DFT results

1. transition state of the gas-phase abstraction Cu(iPr-amd) + O → Cu(CH3CH(CH3)NC(CH2)NCH(CH3)CH3) + OH, triplet path; iPr-amd: N,N'-diisopropylacetamidinate: ωB97X-D3(BJ) absolute frequency of the imaginary mode 2049 cm⁻¹, Cu–O bond length (additional bond between the reactants) 1.82 Å, order of the additional copper-oxygen bond between the two reacting species from Mayer analysis 0.89, q_Hirshfeld (first reactant fragment) 0.43 e, net spin population on the first reactant fragment 1.36
2. the gas-phase ligand exchange Ru(CH2CHCH2)2(cod) + BH3 → RuH(CH2CHCH2)(cod) + BH2CH2CHCH2, cod: 1,5-cyclooctadiene: PBE0-D3(BJ)//ωB97X-D3(BJ) (remark: not checked against measurements) enthalpy change from reactants to products at 298 K 37.8 kJ mol⁻¹
3. β-Si3N4(0001) with 6.0 F and 6.0 NH per nm², F atom (bonded to Hf; one of 4 alike) of intact adsorbed HfF4, coverage 0.67 per nm²: r2SCAN ΔSCF on r2SCAN+rVV10 geometries (remark: its lab check passed, but had no case like this) BE(F 1s) relative to E_vac of the surface prior to adsorption (single-line experimental calibration) 691.00 eV
4. initially bare bixbyite In2O3(111), after replacing 3.4 O per nm² by 2 F each, removal of one surface atom as InF3(g), 1.78 nm² cell: HSE06//r2SCAN+rVV10 (remark: not checked against measurements; an upper bound) energy of removal at the most favourable site found, using surface ligands where any are needed 4.46 eV
5. interstitial O near the interface of Hf0.5Zr0.5O2/SiO2 on Si(001), 0.6 Å into the Si from interface 1, the upper (001) face of Si against SiO2, bonded to 2 Si at charge 0: HSE06 (remark: one site in one model; the defect moves or rebonds away from this site) total spin magnetization in charge state 0 0.00 Bohr magnetons, nearest-neighbour distance of the O atom (O–Si), q = 0 1.610 Å, IAO partial charge on O (charge state 0) -0.91 e
6. WF₆ adsorbed on fluorinated hexagonal La₂O₃(0001) with 15.0 F per nm², adsorbed without dissociation, 0.83/nm²: r2SCAN+rVV10 (remark: one of several forms of this termination; the surface is metastable, as it has a lower form) min. d(F–La), adsorbate F to surface La 2.68 Å, min. d(W–F), adsorbate W to surface F 2.08 Å, maximum adsorption-induced W–F bond length change 0.074 Å
7. oxygen vacancy (V_O) in the vicinity of the Al₂O₃/Ge(001) interface, depth 0.4 Å in a-Al₂O₃ from interface 1, top Ge(001) face/Al₂O₃, site bound to 2 Ge and 1 Al: HSE06 (remark: one site in one model) total spin magnetization in charge state 0 0.00 Bohr magnetons, shortest Ge–Ge internuclear distance across the vacancy with defect charge q = 0 2.61 Å
8. Al1 Ni1 (Pm-3m), kink in the step along [1-11] on the (110) surface, unreconstructed stepped (10 7 -2) surface, kink–kink distance 11.6 Å, terrace width 8.5 Å, kink deficient in aluminum by 0.5 atoms with respect to bulk and terrace stoichiometry, the Ni atom having 11 neighbours inside 2.98 Å: PBEsol outward displacement from the bulk position normal to the vicinal surface -0.04 Å, mean bond strain with respect to the bulk crystal -0.5 %, centroid of the occupied d-projected DOS with respect to E_F -1.93 eV
9. hydroxylated m-HfO₂(-111) surface (OH coverage: 2.3 nm⁻² terminal, 2.3 nm⁻² bridging), band of the skeletal bend at S bonded to C and three O (mixed with the bend of OH bonded to two Hf; the higher in wavenumber of 2 such; 4 modes per cell) at the reacting site after the step OH* + MeSO3H → O3SMe* + H2O, 1.3 nm² per periodic cell: rev-vdW-DF2 (remark: not checked against measurements; the product may have lower forms) IR intensity per cell with the field normal to the surface 48 km/mol
10. additional germanium atom in the amorphous Ru₈₀P₂₀ matrix, relaxed from the largest voids, site-averaged: PBEsol on r2SCAN geometries (remark: the same calculation in r2SCAN missed its lab check; a learned potential made the glass; other atoms move most in some hops; single hops understate the barrier to diffusion) minimum single-hop barrier 1.13 eV
11. low quartz (SiO₂), complex formed by a Hf-on-Si substitution and F at an interstitial site, spin state with total moment 0 μB for defect charge +1 and 1 μB for defect charge 0, metastable form of the defect at charge 0: r2SCAN (remark: it has rearranged away from the named sites; the same atoms are lower as another defect; one charge would lose its carrier to a band; this method missed its lab check) transition level ε(+/0) measured from the VBM -0.24 eV, transition level ε(+/0) measured down from the CBM 6.85 eV
12. N1 Ta1 (P-62m), Os-on-N substitution: r2SCAN (remark: not checked against measurements; may not be converged with the cell's size) solution energy of Os relative to bulk Os and N₂ 8.87 eV
13. reaction Ni(CH3NC(CH3)NCH2)(Me-amd)* → Ni(Me-amd)* + CH3NC(CH3)NCH2* on Al-terminated Ni2Al3(10-11), Me-amd: N,N'-dimethylacetamidinate: RPBE//rev-vdW-DF2 (remark: this method puts whole depositions too far uphill) energy change of the surface reaction, each species adsorbed on its own -1.11 eV
14. a parallel bilayer of GaSe sliding from AbbA BccB to AbbA CaaC stacking, at -2% biaxial strain, sites lettered from the bottom, anions in capitals: r2SCAN+rVV10 (remark: not checked against measurements; the shear stress is rough) interlayer shear strength 243 MPa
15. AlH(CH3)2 adsorbed on Al-terminated Al3Ti(110) precovered with 8.6 CH3 per nm², 1.4 nm² cell: rev-vdW-DF2 (remark: an adsorbed state may be short-lived; the layer has a lower arrangement that the search missed; the layer is metastable) length of the Al–C bond in the adsorbed state 1.97 Å, length of the Al–H bond in the adsorbed state 1.61 Å
16. alpha-quartz GeO₂ (P3₁21), complex formed by a Hf-on-Ge substitution and a Si-on-Ge substitution, charge 0, atom: Hf with 4 O at 1.94 Å, part of the defect: r2SCAN QTAIM atomic charge of Hf in the ground state 2.59 e
17. amorphous indium gallium zinc oxide with an atomic ratio of In:Ga:Zn = 1:1:2, O atom (neighbours Ga at 1.87 Å (which has 3 O), Zn at 1.90 Å (4 O), In at 2.06 Å (6 O); 2.95 Å from the defect) at an O vacancy with one H 2.1 Å away (charge -1; as H on metal; the missing O was bonded to 1 Ga and 3 Zn; the metals nearest to the vacant site are Ga at 1.5 Å, Zn at 1.7 Å, Zn at 1.8 Å, Zn at 2.0 Å and Zn at 3.3 Å): r2SCAN (remark: not checked against measurements; a learned potential made the glass; it may ionize in a larger cell; metals trap two of the electrons, and in HSE06 such forms are almost never as stable as charge +1; without the cell's charged background, about 0.2 eV higher per unit of positive charge; with the core hole its sign may differ) O 1s binding energy shift in the initial-state approximation, relative to the O mean in the pristine film -0.71 eV, initial-state chemical shift of the O 1s XPS binding energy from the same atom's defect-free value -0.32 eV
18. Si₂H₆* dissociation to SiH₃SiH₂* and H* on the Co/Si-terminated CoSi(100) surface at a preadsorbed CO coverage of 3.4 nm⁻², slab cell with a surface area of 1.17 nm²: RPBE//rev-vdW-DF2 (remark: it may split as it lands; no saddle was found on the path) maximum energy along the proposed reaction path, relative to the adsorbed reactant 0.03 eV
19. Re (P63/mmc), free-standing 0.45 nm thick (0001) film, 2 atomic layers: PBEsol on rescaled r2SCAN geometries (remark: this method missed its lab check on elements' work functions) work function Φ 4.92 eV
20. Ti5Si3 (P63/mcm), S trapped at a vacancy of Si: PBEsol on rescaled r2SCAN geometries (remark: not checked against measurements) log10 of the vacancy-to-host-atom ratio at which half of the sulfur is trapped at 100 °C -24.7, log10 of the vacancy-to-host-atom ratio at which half of the sulfur is trapped at 400 °C -14.2, log10 of the vacancy-to-host-atom ratio at which half of the sulfur is trapped at 800 °C -9.4
21. amorphous HfO2 on monolayer WSe2, added F atom (bonded to 1 Hf at 1.94 Å; 0.5 Å into the amorphous HfO2 from the interface) at an O vacancy with added F (charge +1; 0.5 Å into the amorphous HfO2 from the interface) in a stack: HSE06 on HSE06+D3(BJ) geometries (remark: one small model of the interface; includes a wider rearrangement of the stack; atoms move off their sites) ground-state F partial charge from intrinsic atomic orbitals -0.53 e
22. zb-GaN:Nd with Nd on 25% of cation sites, 0 GPa, Ga₃₆Nd₁₂N₄₈ quasirandom supercell, single configuration: r2SCAN (remark: not checked against measurements) total energy relative to the wurtzite structure 73.4 meV per formula unit
23. the reaction MoCp(CO)2(NO)* → MoCp(CO)(NO)* + CO* on Mo(110) precovered with 9.1 CO per nm², 1.75 nm² cell: optB88-vdW//rev-vdW-DF2 (remark: the same calculation in rev-vdW-DF2 missed its lab check on clean surfaces' barriers; the barrier may be too high, as the path starts above the reactants' lowest state; any barrier to entering the layer is left out) apparent activation barrier, referenced to the gas-phase reactant -3.34 eV
24. Co (P63/mmc), interstitial S, ferromagnetic, under 1 bar each of H2S and H2, if no compound forms: r2SCAN on rescaled RPBE geometries (remark: not checked against measurements; this functional tends to overestimate metals' moments) base-10 logarithm of the solid solubility of sulfur at 100 °C in atoms per matrix atom -41.7, base-10 logarithm of the solid solubility of sulfur at 400 °C in atoms per matrix atom -24.0, base-10 logarithm of the solid solubility of sulfur at 800 °C in atoms per matrix atom -15.7
25. Ru at the coincidence interface of Ir(111) with Ti(0001), substituting on the most compressed Ir site, one solute atom per 1.02 nm², matched at 16:13 surface cells, rotated by 13.9°, Ti strained by 2.7% and 2.7%: r2SCAN (remark: not checked against measurements; an idealized interface, with no sites tried inside the Ti; the interface's composition is only metastable; a lower structure may exist) segregation energy ΔE_seg from a bulk Ir substitutional site (negative if bound) 0.04 eV
26. aqueous oxidation of the Si-Ge bond of SiH2-Ge on an edge of a ten-atom cage cut from silicon and capped with H, as on a (100) face, with Si elsewhere (a cluster model of SiGe) by H2O2, 3 more waters included explicitly, 1 mol dm⁻³ etchant, oxidation proceeds stepwise: ωB97M-V/SMD//B3LYP-D4 (remark: this method missed its lab check; ωB97M-V's barriers for Ge and SiGe are far above those from measured etch rates) free energy of activation ΔG_act (25 °C, max. rise from reactants or any prior minimum) 116.5 kJ mol⁻¹, log10 of the per-bond transition state theory rate in s⁻¹ at 25 °C in 1 M etchant -7.6, log_10 of the second-order transition-state theory rate constant per bond in M⁻¹ s⁻¹ (25 °C, dilute limit) -7.6
27. amorphous oxide of In and Ga in the atomic ratio 1:2, O atom (bonded to 3 Ga; 3.50 Å from the defect) at interstitial H (charge -1; as a hydroxyl; nearest metals Ga at 2.5 Å, Ga at 2.6 Å, In at 2.8 Å, In at 3.0 Å and In at 3.1 Å): HSE06 on r2SCAN geometries (remark: such values missed their lab check; a learned potential made the glass; metals trap two of the electrons, and in HSE06 such forms are almost never as stable as charge +1; includes a lasting rearrangement of the glass) ¹⁷O C_Q 5.99 MHz
28. hydroxylated anatase TiO₂(001) slab with 4.7 terminally bound OH per nm² of surface, surface O atom (bonded to Ti; accepting an H bond from N, accepting 2 H bonds from O; 0.2 Å below the adsorbate-free surface's top heavy atom) beside reacted trimethyl(pyrrolidino)silane (turned into C7H18NSi (with H from the slab, with no bond to the surface)), adsorption density 0.78 nm⁻²: r2SCAN+rVV10 (remark: the real surface's full reconstruction is left out; other products may be lower) O-Ti bond distance 1.72 Å, shortest HB length r_HB (H to acceptor, accepted from O–H) 1.53 Å, r(H···A) as hydrogen-bond acceptor from N–H 1.60 Å
29. Si-rich a-SiN:H with 13 at.% H (Si₅₂N₅₆H₁₆ model), reaction Si-Si + HCl → Si-Cl + H-Si of one molecule with one Si-Si bond, one 2.6 Å bond picked to give a low product, attacked Si with 2 N + 2 Si and leaving Si with 1 N + 3 Si at 109°/112°/126° to the bond: r2SCAN+rVV10 (remark: this method missed its lab check on reaction energies; the glass is a bond-switching model; the molecule splits at another bond first) Gibbs free energy of reaction at 25 °C with each gas at 1 bar -0.46 eV, Gibbs free energy of reaction at 400 °C with each gas at 1 bar 0.14 eV, Gibbs free energy of reaction at 900 °C with each gas at 1 bar 0.91 eV
30. an O vacancy with added H near the interface of orthorhombic Hf0.5Zr0.5O2(100) on amorphous SiO2, 5.7 Å into the amorphous SiO2 from interface 1: HISS (remark: one site in one model; includes a wider rearrangement of the stack; the passivant doesn't stay bonded at the defect; not checked against measurements) binding energy (positive if bound) relative to a free H atom (Fermi level at the VBM of orthorhombic Hf0.5Zr0.5O2) 4.73 eV
31. F diffusion along the coincidence interface of Cu(111) with Si-terminated 3C-SiC(111), matched at 13:9 surface cells, rotated by 13.9°, SiC strained by -1.4% and -1.4%: RPBE (remark: the same calculation in r2SCAN missed its lab check; an idealized interface) energy of substitutional F above the most favourable F configuration there 0.00 eV, ΔE(F_Cu–V_Cu) vs. the lowest-energy F configuration there 0.33 eV, energy penalty for interstitial occupancy by F relative to its most stable state there 0.97 eV
32. NbN (P-6m2), Sb migration by the vacancy mechanism, on N's site, paired with a vacancy of N, rich limits set by the pure elements or spontaneous vacancies, ignoring other compounds: PBEsol on r2SCAN geometries (remark: the same calculation in r2SCAN missed its lab check; a structure wasn't relaxed in its final electronic state; diffusion in real samples may be far faster) E_a for diffusion, equilibrium c_v, Nb-rich 5.48 eV, E_a for diffusion, equilibrium c_v, N-rich 8.14 eV